First-principles data

At the transition-state theory on r²SCAN+rVV10 (no better than guessing on published processes) level, the initial uptake of (1-ethyl-1,4-cyclohexadiene)(ethylbenzene)ruthenium after the inhibitor 3-hexyne (100 Pa; a layer with a one-molecule gap in each cell wherever it stays) on bare Ru(0001) surface relative to amorphous SiO2 with 4.1 OH nm⁻² (precursor at 10 Pa) (remark: this method missed its lab check on sticking probabilities; first steps on ideal surfaces, not a film's selectivity; one patch of a glass that a learned potential made; the limits are for a further step that takes 1 s or no time; the reference surface relaxed to a lower form; the slab has a lower form; this approach missed its lab check on selectivity; uptake on Ru(0001) is rough; uptake on SiO2 is rough) shows a lower limit of log_10[R_uptake(Ru(0001))/R_uptake(SiO2)] at 150 °C of -50.3, a lower limit of log_10[R_uptake(Ru(0001))/R_uptake(SiO2)] at 250 °C of -41.3, a lower limit of log_10[R_uptake(Ru(0001))/R_uptake(SiO2)] at 350 °C of -34.6, an upper end of the range of log10(rate on Ru(0001) / rate on SiO2) for uptake at 150 °C of -46.0, an upper end of the range of log10(rate on Ru(0001) / rate on SiO2) for uptake at 250 °C of -34.1 and an upper end of the range of log10(rate on Ru(0001) / rate on SiO2) for uptake at 350 °C of -27.0.